Computed values

Crystal & System & Functional & Remark & lg θ$_{eq}$ for molecular adsorption at 250 °C, with no reactions considered \\
\hline
bare Cu(111) & tris(acetylacetonato)ruthenium adsorbed, 1.48 nm² cell, gas at 10 Pa & transition-state theory on optB88-vdW//r²SCAN+rVV10 & not checked against measurements; a lower, reacted state exists & -9.8 \\
α-cristobalite SiO$_{2}$(101) surface with a single-silanol density of 4.9 nm⁻² & tricarbonyl(trimethylenemethane)ruthenium adsorbed on a full inhibitor layer of (dimethylamino)trimethylsilane (bound by SiMe3(NMe2) + H* → SiC3H9* + C2H7N; 2.5 per nm²), less one molecule per cell,, 1.63 nm² supercell, gas pressure 10 Pa & transition-state theory on r²SCAN+rVV10 & not checked against measurements; with estimated vibrations & -7.2 \\